Calculated properties

formula, symmetry, functional, formation energy [eV atom⁻¹]
Mn₂GeTaSe₆, P3, r²SCAN+rVV10, -0.70